Computed values

1. LiLaS2 (space group R-3m, No. 166): SevenNet-l3i5 (machine-learned potential) (remark: without LO-TO splitting) highest optical phonon frequency at Γ 259 1/cm
2. Ca2SF2 (space group P-3m1, No. 164): HSE06 (remark: without LO-TO splitting) highest optical phonon frequency at Γ 330 1/cm
3. Nb5Pd (space group Cmmm, No. 65): MACE-MPA-0 (machine-learned potential) (remark: without LO-TO splitting) highest optical phonon frequency at Γ 205 1/cm
4. ordered In0.125Ga0.75Al0.125N (space group P-42m, No. 111): PBEsol (remark: without LO-TO splitting) highest optical phonon frequency at Γ 723 1/cm
5. MoIr (space group P4/mmm): HSEsol (remark: without LO-TO splitting) highest optical phonon frequency at Γ 172 1/cm
6. HfTi2PtAu2Al3 (space group Amm2, No. 38): SevenNet-0 (machine-learned potential) (remark: without LO-TO splitting) highest optical phonon frequency at Γ 357 1/cm
7. BaGa2PbO6 (space group R-3, No. 148): HSE06 (remark: without LO-TO splitting) highest optical phonon frequency at Γ 573 1/cm
8. Li2ZnGeTe2Se2 (space group P1, No. 1): PET-MAD-S 1.6 (machine-learned potential) (remark: without LO-TO splitting) highest optical phonon frequency at Γ 358 1/cm
9. ZrHf2SSe5 (space group P3m1, No. 156), P = 0.5 GPa: rVV10 (remark: without LO-TO splitting) highest optical phonon frequency at Γ 302 1/cm
10. Sn6SiC (space group P3m1, No. 156): r2SCAN (remark: without LO-TO splitting) highest optical phonon frequency at Γ 532 1/cm
11. InB3Sb2As2 (space group Amm2, No. 38): SevenNet-0 (machine-learned potential) (remark: without LO-TO splitting) highest optical phonon frequency at Γ 581 1/cm
12. IrPt (space group Pmma), on the lattice of CoPt: r2SCAN (remark: without LO-TO splitting) highest optical phonon frequency at Γ 257 1/cm